First-principles data

The band of the wag of H bonded to two Si (mixed with the rock of SiH2 bonded to Ge and Si; wag of SiH2 bonded to Si; one mode per cell) at the reacting site after the step Si2H6(g) → Si2H5* + H* (at the two atoms of one dimer (bare Si and bare Ge)) on clean, 2×1-reconstructed (001) face of silicon (in-plane cell area of 2.4 nm²) was studied in DFT (PBEsol) (remark: not checked against measurements; the product may have lower forms; rough, from few k-points), where its infrared intensity (per cell, summed over both in-plane directions) equals 75 km/mol.
Within r2SCAN+rVV10, the band of the O-H stretch of hydrogen-bonded OH bonded to Si (the higher in wavenumber of 2 such; one mode per cell) at the reacting site before the step O-SiHCl2* + H2O → O-SiHCl(OH)* + HCl (earlier: SiHCl3 binds at O-H and loses Cl as HCl) on a-SiO2 (4.1 OH/nm²) (in-plane cell area of 1.5 nm²) (remark: not checked against measurements; one small patch, and a learned potential made the glass) is found to have an infrared intensity (per cell, field normal to the surface) of 18 km/mol.
The band of the scissor of NH2 bonded to Si (one mode per cell) at the reacting site after the step N-H* + SiMe3Cl → N-SiMe3* + HCl on (0001) face of beta-Si3N4 carrying 6.0 NH2 sites and 6.0 NH sites per nm² (in-plane cell area of 1.5 nm²) was studied in r2SCAN+rVV10 (remark: not checked against measurements; the product may have lower forms), where its infrared intensity (per cell, field normal to the surface) equals 18 km/mol.